Relaxed structures from a DFT study of the reaction O-H* + O-SiCl3* → (O)2SiCl2* + HCl (later ligand exchange; following O-H* + SiCl4 → O-SiCl3* + HCl; the grafted Si is bonded to one O of the surface) on α-cristobalite SiO2(101) with 4.9 single silanols per nm²

They can include metastable forms and reference structures, such as a clean host or a free molecule. Learned potentials proposed many of the starting structures, and made any amorphous part.

A slab (Cl2H14O64Si33), relaxed in r2SCAN+rVV10 with the first 40 atoms held:
113
Lattice="12.8567 0 0 -2.0524 12.6918 0 0 0 22.5" pbc="T T F"
H 7.08 2.814 6
H 3.353 5.987 6
H -0.375 9.16 6
H 8.755 12.333 6
H 1.73 0.184 6.474
H 10.859 3.357 6.474
H 7.132 6.53 6.474
H 3.405 9.703 6.474
O 5.86 1.102 7.332
O 2.133 4.275 7.332
O 11.262 7.448 7.332
O 7.535 10.621 7.332
Si 6.589 2.542 7.355
Si 2.862 5.715 7.355
Si -0.866 8.888 7.355
Si 8.264 12.061 7.355
Si 2.254 0.294 7.843
O 9.266 0.518 7.774
Si 11.383 3.467 7.843
O 5.539 3.691 7.774
Si 7.656 6.64 7.843
O 1.812 6.864 7.774
Si 3.929 9.813 7.843
O 10.942 10.037 7.774
O 0 2.816 7.898
O 9.129 5.989 7.898
O 5.402 9.162 7.898
O 1.675 12.335 7.898
Si 5.232 0.017 8.345
O 2.383 1.84 8.29
Si 1.505 3.19 8.345
O 11.512 5.013 8.29
Si 10.634 6.363 8.345
O 7.785 8.186 8.29
Si 6.907 9.536 8.345
O 4.058 11.358 8.29
O 7.806 2.577 8.414
O 4.078 5.75 8.414
O 0.351 8.923 8.414
O 9.48 12.096 8.414
Si 1.65 8.062 8.849
Si 9.104 1.718 8.86
O 10.407 2.673 8.865
Si 5.378 4.891 8.851
O 6.678 5.849 8.863
O 2.949 9.023 8.865
Si 10.787 11.238 8.86
O -0.775 12.202 8.862
O 5.209 0.7 9.802
O 1.516 3.847 9.814
O 10.65 7.009 9.822
O 6.903 10.188 9.822
O 5.192 4.297 10.341
O 1.452 7.459 10.332
O 8.912 1.159 10.369
O 10.673 10.669 10.373
O 0.029 2.221 11.238
Si 0.817 3.636 11.245
Si 4.545 0.513 11.251
O 9.171 5.383 11.255
Si 9.967 6.796 11.263
O 5.438 8.583 11.291
Si 6.244 9.985 11.279
O 1.728 11.774 11.284
O 3.528 1.712 11.604
O -0.199 4.853 11.552
O 8.966 8.024 11.576
O 5.234 11.21 11.601
Si 9.374 1.385 11.911
Si 5.658 4.558 11.871
Si 1.929 7.689 11.862
Si -1.759 10.92 11.923
O 3.396 7.08 12.119
O 10.845 0.785 12.174
O 7.119 3.94 12.157
O 5.794 6.133 12.175
O 2.054 9.272 12.164
O 5.751 0.572 12.324
O 9.488 2.954 12.27
O -0.279 10.37 12.293
O -1.686 12.496 12.256
Si 12.392 1.179 12.387
O 1.969 3.685 12.376
Si 8.662 4.336 12.391
O 11.123 6.824 12.396
Si 4.937 7.485 12.381
O 7.428 10.015 12.379
Si 1.3 10.671 12.391
Si 3.298 2.846 12.749
Si -0.413 5.95 12.73
Si 8.742 9.139 12.736
Si 4.97 12.346 12.72
O 4.585 3.819 12.832
O 0.862 6.944 12.823
O 10.024 10.125 12.835
O 8.322 0.6 12.872
O -0.217 1.872 13.842
O 1.814 11.257 13.827
O 8.89 5.02 13.852
O 5.107 8.065 13.879
O -0.751 5.2 14.134
O 8.398 8.41 14.147
O 4.51 11.61 14.103
H 0.69 1.83 14.177
O 2.908 2.179 14.176
H 9.792 4.978 14.196
H 5.998 8.242 14.203
H -0.379 4.322 14.276
H 8.728 7.516 14.289
H 3.547 1.652 14.673
Si 3.082 11.372 14.827
Cl 4.78 0.305 16.028
Cl 3.187 9.741 15.999

A slab (Cl2H14O64Si33), relaxed in r2SCAN+rVV10 with the first 40 atoms held:
113
Lattice="12.8567 0 0 -2.0524 12.6918 0 0 0 22.5" pbc="T T F"
H 7.08 2.814 6
H 3.353 5.987 6
H -0.375 9.16 6
H 8.755 12.333 6
H 1.73 0.184 6.474
H 10.859 3.357 6.474
H 7.132 6.53 6.474
H 3.405 9.703 6.474
O 5.86 1.102 7.332
O 2.133 4.275 7.332
O 11.262 7.448 7.332
O 7.535 10.621 7.332
Si 6.589 2.542 7.355
Si 2.862 5.715 7.355
Si -0.866 8.888 7.355
Si 8.264 12.061 7.355
Si 2.254 0.294 7.843
O 9.266 0.518 7.774
Si 11.383 3.467 7.843
O 5.539 3.691 7.774
Si 7.656 6.64 7.843
O 1.812 6.864 7.774
Si 3.929 9.813 7.843
O 10.942 10.037 7.774
O 0 2.816 7.898
O 9.129 5.989 7.898
O 5.402 9.162 7.898
O 1.675 12.335 7.898
Si 5.232 0.017 8.345
O 2.383 1.84 8.29
Si 1.505 3.19 8.345
O 11.512 5.013 8.29
Si 10.634 6.363 8.345
O 7.785 8.186 8.29
Si 6.907 9.536 8.345
O 4.058 11.358 8.29
O 7.806 2.577 8.414
O 4.078 5.75 8.414
O 0.351 8.923 8.414
O 9.48 12.096 8.414
Si 9.101 1.719 8.846
O 10.408 2.67 8.864
Si 5.377 4.89 8.859
O 6.68 5.845 8.865
Si 1.65 8.072 8.866
O 2.959 9.015 8.863
Si 10.774 11.24 8.852
O -0.773 12.187 8.866
O 5.338 0.629 9.826
O 1.542 3.789 9.846
O 10.659 6.994 9.828
O 6.926 10.162 9.828
O 8.854 1.144 10.328
O 5.176 4.323 10.362
O 1.448 7.597 10.403
O 10.527 10.694 10.352
Si 4.631 0.335 11.234
O 0.005 2.158 11.231
O 9.197 5.313 11.227
O 5.513 8.451 11.247
O 1.769 11.621 11.153
Si 0.875 3.525 11.29
Si 9.988 6.727 11.267
Si 6.26 9.892 11.267
O 3.59 1.544 11.486
O -0.075 4.778 11.641
O 8.975 7.934 11.614
O 5.22 11.081 11.598
Si 9.341 1.332 11.856
Si 5.629 4.486 11.911
Si 11.004 10.88 11.886
O 10.804 0.675 12.024
Si 1.89 7.783 11.957
O -0.37 10.272 12.049
O 7.121 3.923 12.141
O 3.368 7.187 12.177
Si 12.317 1.116 12.348
O 9.495 2.893 12.251
O 5.671 6.039 12.348
Si 1.144 10.718 12.344
O -1.73 12.437 12.321
O 5.714 0.307 12.432
O 2.022 3.418 12.434
Si 8.675 4.278 12.37
O 11.147 6.723 12.393
Si 4.932 7.472 12.411
O 7.423 9.926 12.388
O 1.964 9.332 12.451
Si 3.374 2.578 12.706
O 8.292 0.571 12.809
O 4.608 3.613 12.827
Si -0.373 5.896 12.775
Si 8.731 9.057 12.758
O 9.997 10.062 12.848
Si 5.034 12.187 12.777
O 0.855 6.943 12.872
O 1.244 11.634 13.689
O 12.464 1.88 13.779
O 8.909 4.968 13.828
O 5.161 8.197 13.852
O 3.199 1.656 14.038
H 9.809 4.914 14.178
O -0.713 5.159 14.185
H 6.068 8.211 14.189
O 8.38 8.334 14.173
H 4.781 10.523 14.247
O 4.954 11.47 14.216
H -0.379 4.261 14.299
H 8.725 7.447 14.322
H -0.016 1.372 14.508
Si 3.181 0.186 14.706
Cl -0.658 12.67 15.699
Cl 4.647 0.08 16.08

A slab (Cl2H14O64Si33), relaxed in r2SCAN+rVV10 with the first 40 atoms held:
113
Lattice="12.8567 0 0 -2.0524 12.6918 0 0 0 22.5" pbc="T T F"
H 7.08 2.814 6
H 3.353 5.987 6
H -0.375 9.16 6
H 8.755 12.333 6
H 1.73 0.184 6.474
H 10.859 3.357 6.474
H 7.132 6.53 6.474
H 3.405 9.703 6.474
O 5.86 1.102 7.332
O 2.133 4.275 7.332
O 11.262 7.448 7.332
O 7.535 10.621 7.332
Si 6.589 2.542 7.355
Si 2.862 5.715 7.355
Si -0.866 8.888 7.355
Si 8.264 12.061 7.355
Si 2.254 0.294 7.843
O 9.266 0.518 7.774
Si 11.383 3.467 7.843
O 5.539 3.691 7.774
Si 7.656 6.64 7.843
O 1.812 6.864 7.774
Si 3.929 9.813 7.843
O 10.942 10.037 7.774
O 0 2.816 7.898
O 9.129 5.989 7.898
O 5.402 9.162 7.898
O 1.675 12.335 7.898
Si 5.232 0.017 8.345
O 2.383 1.84 8.29
Si 1.505 3.19 8.345
O 11.512 5.013 8.29
Si 10.634 6.363 8.345
O 7.785 8.186 8.29
Si 6.907 9.536 8.345
O 4.058 11.358 8.29
O 7.806 2.577 8.414
O 4.078 5.75 8.414
O 0.351 8.923 8.414
O 9.48 12.096 8.414
Si 5.376 4.89 8.848
Si 1.651 8.064 8.847
Si 9.104 1.717 8.859
O 10.407 2.672 8.864
O 6.678 5.848 8.864
O 2.95 9.024 8.865
Si 10.787 11.239 8.857
O -0.775 12.202 8.861
O 5.224 0.709 9.798
O 1.527 3.848 9.814
O 10.627 7 9.828
O 6.906 10.175 9.826
O 5.171 4.286 10.33
O 1.461 7.469 10.336
O 8.915 1.143 10.364
O 10.679 10.668 10.367
Si 4.571 0.503 11.247
O 0.036 2.228 11.234
Si 0.836 3.636 11.25
O 9.2 5.394 11.334
Si 9.984 6.812 11.298
O 5.457 8.572 11.326
Si 6.274 9.968 11.294
O 1.778 11.752 11.262
O 3.54 1.682 11.618
O -0.164 4.859 11.569
O 8.993 8.043 11.627
O 5.252 11.189 11.611
Si 5.679 4.521 11.849
Si 9.4 1.372 11.898
Si 1.957 7.681 11.86
Si -1.727 10.929 11.907
O 10.87 0.758 12.144
O 7.134 3.876 12.075
O 3.423 7.06 12.106
O 9.518 2.938 12.249
O 5.829 6.095 12.159
O 2.103 9.262 12.186
O -1.634 12.507 12.229
O 5.778 0.564 12.321
O -0.245 10.361 12.251
Si 12.411 1.171 12.371
O 1.992 3.661 12.381
Si 8.657 4.3 12.406
O 11.176 6.847 12.391
Si 4.972 7.438 12.38
O 7.457 10.012 12.387
Si 1.328 10.659 12.366
Si -0.38 5.958 12.745
Si 5 12.341 12.711
Si 3.321 2.827 12.755
O 4.613 3.793 12.828
O 0.904 6.946 12.837
Si 8.79 9.172 12.784
O 10.069 10.162 12.842
O 8.352 0.586 12.87
O -0.22 1.851 13.834
O 1.823 11.269 13.808
O 8.736 4.884 13.911
O 5.298 7.914 13.896
O 4.527 11.608 14.1
H 0.678 1.8 14.19
O 2.949 2.169 14.192
O -0.698 5.222 14.156
H -0.405 4.312 14.271
H 9.594 5.153 14.257
O 8.624 8.522 14.251
H 7.776 8.113 14.449
H 4.696 8.488 14.381
H 3.602 1.665 14.691
Si 3.092 11.354 14.796
Cl 3.231 9.609 15.841
Cl 4.778 0.169 16.118

A slab (Cl2H14O64Si33), relaxed in r2SCAN+rVV10 with the first 40 atoms held:
113
Lattice="12.8567 0 0 -2.0524 12.6918 0 0 0 22.5" pbc="T T F"
H 7.08 2.814 6
H 3.353 5.987 6
H -0.375 9.16 6
H 8.755 12.333 6
H 1.73 0.184 6.474
H 10.859 3.357 6.474
H 7.132 6.53 6.474
H 3.405 9.703 6.474
O 5.86 1.102 7.332
O 2.133 4.275 7.332
O 11.262 7.448 7.332
O 7.535 10.621 7.332
Si 6.589 2.542 7.355
Si 2.862 5.715 7.355
Si -0.866 8.888 7.355
Si 8.264 12.061 7.355
Si 2.254 0.294 7.843
O 9.266 0.518 7.774
Si 11.383 3.467 7.843
O 5.539 3.691 7.774
Si 7.656 6.64 7.843
O 1.812 6.864 7.774
Si 3.929 9.813 7.843
O 10.942 10.037 7.774
O 0 2.816 7.898
O 9.129 5.989 7.898
O 5.402 9.162 7.898
O 1.675 12.335 7.898
Si 5.232 0.017 8.345
O 2.383 1.84 8.29
Si 1.505 3.19 8.345
O 11.512 5.013 8.29
Si 10.634 6.363 8.345
O 7.785 8.186 8.29
Si 6.907 9.536 8.345
O 4.058 11.358 8.29
O 7.806 2.577 8.414
O 4.078 5.75 8.414
O 0.351 8.923 8.414
O 9.48 12.096 8.414
Si 9.1 1.719 8.846
Si 10.776 11.241 8.849
O 10.408 2.669 8.865
Si 5.375 4.89 8.859
O 6.68 5.843 8.866
Si 1.649 8.07 8.864
O 2.958 9.016 8.862
O -0.772 12.189 8.865
O 5.349 0.641 9.821
O 1.55 3.791 9.845
O 10.635 6.984 9.836
O 6.943 10.15 9.832
O 8.86 1.131 10.327
O 5.157 4.323 10.358
O 1.436 7.593 10.396
O 10.546 10.697 10.35
O 1.82 11.606 11.145
Si 4.647 0.337 11.225
O 0.003 2.173 11.225
Si 0.882 3.533 11.289
O 9.209 5.326 11.295
Si 9.998 6.742 11.301
O 5.525 8.456 11.279
Si 6.3 9.881 11.281
O 3.587 1.524 11.487
O -0.057 4.787 11.648
O 5.263 11.081 11.598
O 9.001 7.958 11.665
Si 9.362 1.323 11.85
Si 5.636 4.469 11.901
Si 1.914 7.761 11.94
Si 11.045 10.896 11.873
O 10.826 0.661 12.014
O -0.329 10.282 12.029
O 7.121 3.874 12.083
O 3.388 7.144 12.11
O 9.506 2.882 12.237
Si 12.336 1.117 12.336
Si 1.19 10.696 12.328
O -1.681 12.458 12.297
O 5.738 0.328 12.421
O 2.028 3.405 12.433
Si 8.659 4.255 12.387
O 5.688 6.015 12.36
O 11.184 6.735 12.397
Si 4.944 7.444 12.414
O 2.006 9.312 12.44
O 7.452 9.92 12.406
Si 3.38 2.57 12.699
O 8.325 0.549 12.818
O 4.619 3.593 12.824
Si -0.347 5.902 12.789
Si 8.786 9.092 12.812
Si 5.048 12.19 12.753
O 0.889 6.942 12.88
O 10.045 10.108 12.853
O 1.297 11.613 13.68
O 12.479 1.873 13.772
O 8.77 4.858 13.884
O 5.237 8.061 13.887
O 3.215 1.642 14.036
H 5.032 8.989 14.058
O 4.888 11.348 14.131
H 9.639 5.097 14.224
O -0.653 5.17 14.205
H -0.394 4.245 14.286
O 8.648 8.461 14.289
H -0.053 1.352 14.515
H 7.832 7.993 14.491
Si 3.195 0.169 14.679
H 4.418 11.755 14.868
Cl -0.603 12.627 15.715
Cl 4.698 0.081 16.059

A slab (Cl2H14O64Si33), relaxed in r2SCAN+rVV10 with the first 40 atoms held:
113
Lattice="12.8567 0 0 -2.0524 12.6918 0 0 0 22.5" pbc="T T F"
H 7.08 2.814 6
H 3.353 5.987 6
H -0.375 9.16 6
H 8.755 12.333 6
H 1.73 0.184 6.474
H 10.859 3.357 6.474
H 7.132 6.53 6.474
H 3.405 9.703 6.474
O 5.86 1.102 7.332
O 2.133 4.275 7.332
O 11.262 7.448 7.332
O 7.535 10.621 7.332
Si 6.589 2.542 7.355
Si 2.862 5.715 7.355
Si -0.866 8.888 7.355
Si 8.264 12.061 7.355
Si 2.254 0.294 7.843
O 9.266 0.518 7.774
Si 11.383 3.467 7.843
O 5.539 3.691 7.774
Si 7.656 6.64 7.843
O 1.812 6.864 7.774
Si 3.929 9.813 7.843
O 10.942 10.037 7.774
O 0 2.816 7.898
O 9.129 5.989 7.898
O 5.402 9.162 7.898
O 1.675 12.335 7.898
Si 5.232 0.017 8.345
O 2.383 1.84 8.29
Si 1.505 3.19 8.345
O 11.512 5.013 8.29
Si 10.634 6.363 8.345
O 7.785 8.186 8.29
Si 6.907 9.536 8.345
O 4.058 11.358 8.29
O 7.806 2.577 8.414
O 4.078 5.75 8.414
O 0.351 8.923 8.414
O 9.48 12.096 8.414
Si 5.376 4.891 8.847
Si 1.652 8.065 8.844
Si 9.103 1.718 8.861
O 10.407 2.671 8.865
O 6.678 5.848 8.864
O 2.951 9.026 8.864
Si 10.786 11.237 8.86
O -0.775 12.2 8.861
O 5.228 0.71 9.797
O 1.495 3.837 9.823
O 10.664 6.996 9.825
O 6.911 10.18 9.824
O 5.165 4.301 10.333
O 1.479 7.465 10.332
O 8.898 1.161 10.368
O 10.671 10.653 10.367
Si 4.569 0.509 11.245
O 0.061 2.225 11.312
Si 0.841 3.643 11.285
O 9.195 5.387 11.297
Si 10.007 6.791 11.281
O 5.482 8.557 11.315
Si 6.28 9.963 11.29
O 1.757 11.767 11.254
O 3.554 1.697 11.616
O -0.158 4.865 11.621
O 9.008 8.025 11.577
O 5.252 11.173 11.619
Si 5.691 4.52 11.847
Si 9.393 1.364 11.903
Si 1.978 7.699 11.851
Si -1.732 10.9 11.91
O 7.15 3.872 12.041
O 10.859 0.734 12.11
O 3.441 7.071 12.113
O 5.85 6.092 12.183
O 2.131 9.284 12.154
O -0.243 10.339 12.241
O -1.657 12.474 12.237
O 5.775 0.549 12.321
O 9.514 2.925 12.293
Si 12.393 1.141 12.405
O 2.031 3.689 12.378
Si 8.673 4.3 12.384
O 11.164 6.814 12.407
Si 4.99 7.438 12.382
O 7.47 10.003 12.38
Si 1.326 10.662 12.352
Si 8.787 9.129 12.748
Si 4.995 12.329 12.715
Si 3.34 2.835 12.763
O 4.644 3.788 12.839
Si -0.351 5.986 12.788
O 0.914 6.996 12.831
O 10.078 10.1 12.847
O 8.347 0.573 12.873
O 1.816 11.264 13.798
O 12.519 1.743 13.901
O 8.893 4.877 13.884
O 5.321 7.95 13.89
H 8.74 5.812 14.061
O 4.521 11.595 14.103
H 0.544 1.936 14.242
O 2.971 2.175 14.195
O 8.531 8.361 14.158
O -0.465 5.339 14.26
H 7.605 8.332 14.43
H 4.676 8.468 14.385
H 11.624 4.793 14.453
H 3.615 1.659 14.69
Si 3.083 11.338 14.791
Cl 3.214 9.58 15.817
Cl 4.769 0.138 16.128
